{"compound": "Zr2ZnIn", "space_group": "P4/mmm", "system": "neutral In antisite on the Zn site, 32-atom supercell", "method": "r2SCAN", "DOS near E_F (about ±0.4 eV) [states/eV per atom]": 0.753}
{"compound": "enargite-type Cu3SbS4", "system": "substitutional Co on the Cu site (site 1 of 2), 1-in-12 replacement", "method": "LDA", "DOS near E_F (about ±0.4 eV) [states/eV per atom]": 0.458}